Calculated properties

When a Ge dopant on a S site in zinc blende beryllium sulfide (1/27 substitution) is calculated with PET-OMat-S (machine-learned potential), the substitutional energy is 5.53 eV.

We ran r2SCAN on a N dopant on an O site in rock salt cadmium oxide (1/16 substitution) and found that its substitutional energy is 4.85 eV.

When a Sn dopant on an Ir site in IrSc6Te2 [No. 157] (1/6 substitution) is calculated with PET-OMat-S (machine-learned potential), the substitutional energy is 1.10 eV.

When Al substituting for Ni in NiSi [Pmmn] (1 in 16) is calculated with HSE06, the substitutional energy is 2.71 eV.

When a S dopant on a P site (6-fold site) in AuRbCsP [No. 38] (1/8 substitution) is calculated with HSE06 (remark: doubtful: it includes the strain energy of another functional's geometry), the substitutional energy is 0.00 eV.

We ran PBEsol on a Zn dopant on an Ir site in CuAg3Co3Ir [No. 115] (1/4 substitution) and found that its substitutional energy is -1.33 eV.

When a Nb dopant on a Sc site (9-fold site) in Sc5Si2Sb [No. 69] (1/20 substitution) is calculated with PBEsol, the substitutional energy is 0.61 eV.

We ran r2SCAN+SOC on an Au dopant on a Cu site (next to 6 Ag and 6 Cu) in Cu7Ag2 [No. 148] (1/28 substitution) (remark: doubtful: it includes the strain energy of another functional's geometry) and found that its substitutional energy is -0.05 eV.

When a Zn dopant on a Sn site in Sn2Ni9W [No. 123] (1/8 substitution) is calculated with r2SCAN, the substitutional energy is -0.42 eV.

We ran r2SCAN on a Ta dopant on a Nb site in Ir3NbY2 [No. 194] (1/6 substitution) and found that its substitutional energy is -0.23 eV.

When a Ge dopant on a P site in Al5GaPAs5 [No. 25] (1/4 substitution) is calculated with r2SCAN, the substitutional energy is 2.11 eV.

When an As dopant on a N site (site 2 of 2) in GaCaLiN2 [No. 14] (1/16 substitution) is calculated with HSE06, the substitutional energy is 1.95 eV.

When an In dopant on an Y site in hexagonal yttrium disilicide (1/8 substitution) is calculated with LDA (remark: doubtful: it includes the strain energy of another functional's geometry), the substitutional energy is 3.67 eV.

When a W dopant on a Ti site in Fe3Ti2Sc [No. 123] (1/8 substitution) is calculated with r2SCAN+rVV10, the substitutional energy is 0.21 eV.

When a Cu dopant on a Ni site in NiRh2Ti [No. 123] (1/8 substitution) is calculated with PBEsol, the substitutional energy is 0.29 eV.

We ran PBEsol on a Sn dopant on a Ge site (4-fold site) in ZnRh4La2Ge3 [No. 21] (1/9 substitution) and found that its substitutional energy is 0.24 eV.

We ran LDA on an Ag dopant on a Cu site in copper germanide (Cu3Ge) [No. 194] (1/18 substitution) (remark: doubtful: it includes the strain energy of another functional's geometry) and found that its substitutional energy is 0.54 eV.

When a Cu dopant on an Ir site in IrRu4 [No. 166] (1/7 substitution) is calculated with HSE06 (remark: doubtful: it includes the strain energy of another functional's geometry), the substitutional energy is 0.88 eV.

When a Pb dopant on a Ga site (5-fold site) in Ga3NiPt4La2 [No. 21] (1/9 substitution) is calculated with PET-OMat-S (machine-learned potential), the substitutional energy is 1.43 eV.

When a Sn dopant on a Ge site in PdBaSiGe2 [No. 107] (1/10 substitution) is calculated with PBEsol, the substitutional energy is 0.11 eV.

We ran PBEsol on a Ge dopant on an Al site in AlAg2Ca5 [No. 69] (1/4 substitution) and found that its substitutional energy is -1.02 eV.

When Zn substituting for Au in La3Au3Sb4 [I-43d] (1 in 12) is calculated with HSE06 (remark: doubtful: it includes the strain energy of another functional's geometry), the substitutional energy is 1.26 eV.

We ran PET-OMat-S (machine-learned potential) on a Cd dopant on a Hf site in dihafnium sulfide (Hf2S) [No. 194] (1/16 substitution) and found that its substitutional energy is 1.51 eV.

When a Si dopant on a C site in ScYCS [No. 186] (1/8 substitution) is calculated with PBEsol, the substitutional energy is 1.12 eV.